{"compound": "amorphous Si3N4 with 4.3 NH2 and 4.3 NH per nm², carrying the product of Ru(dmbd)(CO)3 → Ru(dmbd)(CO)2* + CO", "system": "H2 adsorbed, 1.16 nm² cell", "method": "transition-state theory on HSE06-D3(BJ)//r2SCAN+rVV10", "remark": "not checked against measurements; one patch of a glass that a learned potential made; the slab has a lower form", "350 °C rate constant for desorption as the intact molecule, as log10(k/s⁻¹)": 13.1, "450 °C rate constant for desorption as the intact molecule, as log10(k/s⁻¹)": 13.0}
{"compound": "pristine RuAl (110) facet", "system": "Cl atom (in Cl3MoO; bonded to Mo, and to Ru of the surface) of reacted MoOCl4 (split into Cl3MoO (on Al and Ru) and Cl (on Al and Ru)), coverage 1.00 per nm²", "method": "r2SCAN ΔSCF on r2SCAN+rVV10 geometries", "remark": "not checked against measurements; other products may be lower", "BE(Cl 2p3/2) + Φ(adsorbate-free surface) − BE(Cl 2p3/2, Cl bonded to Mo in MoOCl4 gas) [eV]": -2.25, "initial-state part of BE(Cl 2p3/2) + Φ(adsorbate-free surface) − BE(2p3/2 of Mo-bonded Cl in MoOCl4 gas) [eV]": 0.07, "final-state contribution to the Cl 2p3/2 core-level shift relative to Cl bonded to Mo in gas-phase MoOCl4, with the work function of the adsorbate-free surface added [eV]": -2.32}
{"compound": "an isolated pair of neutral B and Si atoms", "system": "lowest electronic state found", "method": "scalar-relativistic r2SCAN", "highest occupied orbital eigenvalue εH at 0.3 Å [eV]": -7.36, "highest occupied orbital eigenvalue εH at 0.35 Å [eV]": -7.32, "highest occupied orbital eigenvalue εH at 0.4 Å [eV]": -7.40, "highest occupied orbital eigenvalue εH at 0.45 Å [eV]": -7.55, "highest occupied orbital eigenvalue εH at 0.5 Å [eV]": -7.76, "highest occupied orbital eigenvalue εH at 0.6 Å [eV]": -7.53}
{"compound": "low-density a-InGaZnO4 (ρ = 4.75 g/cm³)", "system": "O atom (bonded to 1 In and 2 Ga at 1.81 to 2.07 Å), defect-free, quenched sample 4", "method": "HSE06 on r2SCAN geometries", "remark": "such values missed their lab check; a learned potential made the glass", "¹⁷O quadrupole coupling C_Q (eQV_zz/h) [MHz]": 6.25}
{"compound": "dissociation of adsorbed CH3CH2CH2C into adsorbed CH3CH2CHC and H on the Co/Si-terminated CoSi(100) surface", "method": "RPBE//rev-vdW-DF2", "remark": "not checked against measurements", "surface reaction energy ΔE, each adsorbate in its own cell [eV]": 0.26}
{"compound": "gallium arsenide", "space_group": "F-43m", "system": "thallium at a substitutional gallium site at the extrinsic stacking fault on the (111) plane, charge 0", "method": "PBEsol on rescaled r2SCAN geometries (VASP)", "remark": "not checked against measurements", "E_seg at the site nearest the fault plane, negative for binding [eV]": 0.004, "segregation energy at the lowest-energy site near the fault (negative = bound) [eV]": -0.028}
{"compound": "Al_1 on Ag(111)", "method": "RPBE", "remark": "the same calculation in r2SCAN+rVV10 missed its lab check on barriers", "Ea for hopping along the fast-diffusion direction [eV]": 0.049}
{"compound": "Ge dangling bond with two Ge back bonds and one O back bond near the Ge(001)/Al2O3 interface after F addition", "system": "0.2 Å into the Ge from interface 2, the lower (001) face of Ge against Al2O3", "method": "DFT-r2SCAN", "remark": "one site in one model; the site was built around H, so may be tight; a lower structure may be missing; not checked against measurements", "energy released on trapping interstitial fluorine from 7.1 Å inside the germanium (positive if bound, Fermi energy at the germanium valence band top) [eV]": 1.53, "E_bind w.r.t. interstitial F lying 7.1 Å into the Ge (mid-gap Fermi energy in Ge, positive for exothermic binding) [eV]": 1.27, "Eb (relative to F_i at 7.1 Å depth in Ge, EF = EC of Ge, positive if bound) [eV]": 1.00}
{"compound": "transition state of the gas-phase reaction HfCp2Cl2 + C6H5OH → Hf(OC6H5)CpCl2 + CpH", "system": "singlet path; second reactant: a molecular model of a phenolic hydroxyl; surface modeled: an oxidised carbon mask, or a resist", "method": "ωB97X-D3(BJ)", "breaking Hf–C bond length [Å]": 2.63, "Mayer bond order of the breaking Hf–C bond": 0.66, "breaking H–O bond length [Å]": 1.24, "Mayer bond order of the breaking H–O bond": 0.37, "r(Hf–O) for the bond being formed [Å]": 2.11, "Mayer bond index for the forming Hf-O bond": 0.61}
{"compound": "gas-phase dissociation Zr(NMe2)(OH)3 → Zr(OH)3 + NMe2", "method": "ωB97M-V//ωB97X-D3(BJ)", "remark": "not checked against measurements", "bond dissociation energy (BDE) at 0 K [eV]": 3.65}
{"compound": "non-crystalline SiO2 carrying 4.1 OH per nm² of surface", "system": "B atom (in BCl; bonded to Cl, and to 2 O of the surface) of the adsorbed product of the step O-H* + O-BCl2* → (O)2BCl* + HCl (earlier: BCl3 binds at O-H and loses Cl as HCl), coverage 0.69 per nm²", "method": "HSE06 ΔSCF on r2SCAN+rVV10 geometries", "remark": "its lab check passed, but had no case like this; one small patch, and a learned potential made the glass; the surface is metastable, as it has a lower form; the product may have lower forms", "B 1s XPS binding energy referred to the vacuum level of the surface before adsorption and calibrated to a single measured peak [eV]": 199.11}
{"compound": "α-alumina", "system": "nearest-neighbor O_i–C_Al pair, charge 0, spin 1/2, about C1 symmetry, nucleus: Al with 6 O at 1.81 to 2.08 Å, 1.88 Å from the atom with the most spin", "method": "r2SCAN on HSE06 geometries", "remark": "this charge is never the stable one", "e²qQ/h of ²⁷Al [MHz]": -6.24, "site spin magnetisation (Voronoi-cell integration) [electrons]": -0.004}
{"compound": "pristine AlN (10-10) facet", "system": "C atom (bonded to 2 O and C, and to N of the surface) of intact adsorbed acetic acid, coverage 1.08 per nm²", "method": "r2SCAN ΔSCF on r2SCAN+rVV10 geometries", "remark": "not checked against measurements; at best metastable, as a reacted form is lower", "chemical shift ΔEb of the carbon 1s binding energy relative to carbon bonded to 2 oxygen atoms and to carbon in AcOH vapour [eV]": -2.62, "initial-state C 1s binding energy shift with respect to C bound to 2 O and another C in gaseous AcOH [eV]": -0.34, "relaxation contribution to the C 1s chemical shift, referenced to carbon bonded to 2 O and one C in the free AcOH molecule [eV]": -2.28}
{"compound": "dangling-bond center P2O≡In• near the interface between HfO2 and an In-terminated InP(001) substrate", "system": "0.9 Å into the InP from interface 2, the lower cation-terminated (001) face of InP against HfO2, total charge +1, reaction: In-H + H on an anion → bare In + H2", "method": "DFT-r2SCAN", "remark": "one path at one site in one model; the start is hardly a minimum; not checked against measurements", "E_initial w.r.t. isolated dangling bond (q = 0) + H2(g) + hole at the InP VB edge [eV]": -0.86}
{"compound": "SiH2OC(CF3)(CHC(CF3)(O)) surface species on Ru(0001)", "method": "rev-vdW-DF2", "remark": "this method missed its lab check", "formation energy relative to H2O(g), CH4(g), SiH4(g), HF(g) and H2(g) [eV]": 5.57}
{"compound": "stack of MoSe2, MoSe2 and WSe2 (bottom to top) in AbA BcB AbA stacking", "system": "sites lettered from the bottom, anions in capitals, strained to a common lattice", "method": "HSE06-D3(BJ) on r2SCAN+rVV10 geometries", "remark": "not checked against measurements", "out-of-plane potential difference (top minus bottom, in vacuum) [mV]": 26.8, "out-of-plane 2D polarization (positive upward) [pC/m]": 0.237}